DFT results

ordered Sn0.2Ge0.8Se0.6Te0.4 [Cm], neutral Te antisite on the Ge site (Te_Ge) (site 4 of 4), 30 atoms per supercell, pure elements as reference by PET-MAD-S 1.6 (machine-learned potential) (remark: doubtful: it relaxed to a cell whose proportions differ from the given one's by over 8%) -> defect formation enthalpy ΔH_f 1.1 eV
(0001) Nb3C2 surface [R-3c], slab thickness = 12.5 Å by PET-OMat-S (machine-learned potential) -> surface energy σ 3.0 J m⁻²
Cs2MgI4 [I4/mmm], neutral Cs vacancy, 35-atom cell, from the pure elements by r2SCAN meta-GGA -> defect formation enthalpy ΔH_f 4.7 eV
BaIrNiSi2 [I-4m2], (100) surface, 6.0 Å film by MACE-MPA-0 (machine-learned potential) -> surface energy σ 1.0 J m⁻²
SrAl [Cmcm], neutral C interstitial, 32-atom cell, Al-rich by r2SCAN+SOC (remark: doubtful: it includes the strain energy of another functional's geometry) -> defect formation enthalpy ΔH_f 0.8 eV
Hf2Rh2In [P4/mbm], (100) surface, 3.8 Å film by HSE06 hybrid DFT -> calculated E_g 0.0 eV
(1 1 0) double perovskite barium holmium tantalate surface, slab thickness = 5.9 Å by DFT (PBEsol) -> magnetic moment per atom 0.4 Bohr magnetons per atom
SnSeTe [C2/m], (110) surface, 3.8 Å film by DFT (PBEsol) -> average distance from each atom to its closest neighbor 2.638 angstrom, vertical distance between the film's topmost and bottommost nuclei 3.730 angstrom, shortest nearest-neighbor distance 2.566 angstrom